Simulation summary

Compound  Space group  System  Theory  Remark  Substitution energy [eV]
ordered Cs₂Cd₀.₅Zn₀.₅Pb  C2/m  Cd-site Au, 1 of 4 replaced  r2SCAN  -  0.01
ordered Mg₀.₅Cd₀.₅S₀.₇₅Se₀.₂₅  P3m1  S-site Cl (site 2 of 3), 1 of 12 replaced  r2SCAN  -  1.41
Ti₂C (dititanium carbide)  I4₁/amd  Ti-site Fe, 1 of 16 replaced  r2SCAN  doubtful: it includes the strain energy of another functional's geometry  2.17
Ag1 Co2 S4  I4₁/amd  S-site Se, 1 of 16 replaced  N12  doubtful: it includes the strain energy of another functional's geometry  0.10
ordered Sc₀.₅In₀.₅N  C2/c  N-site Si (next to 3 In and 3 Sc), 1 of 16 replaced  SCAN+rVV10  doubtful: it includes the strain energy of another functional's geometry  6.16
B1 Zr2  R-3m  B-site S, 1 of 8 replaced  AM05  doubtful: it includes the strain energy of another functional's geometry  2.02
L12 TaCo3  Pm-3m  Mn substituting for Ta, 1 in 8  r2SCAN  -  0.35
As3 Cu4 Ge1 Sr2  C222  Sr-site La, 1 of 6 replaced  r2SCAN  -  -0.89
Co1 Cr4 In1 Se8  I-4m2  Se-site P (next to 3 Cr and 1 In), 1 of 16 replaced  PBEsol  -  0.51
Ba2 Cu1 O3  Immm  O-site S (next to 2 Cu), 1 of 15 replaced  HSE06  doubtful: it includes the strain energy of another functional's geometry  1.96
2H-TaSe2  P63/mmc  Mg substituting for Ta, 1 in 8  PET-OMat-S (machine-learned potential)  doubtful: it includes the strain energy of another functional's geometry  1.32
N1 O1 Y2  R-3m  N-site As, 1 of 7 replaced  SevenNet-0 (machine-learned potential)  -  2.11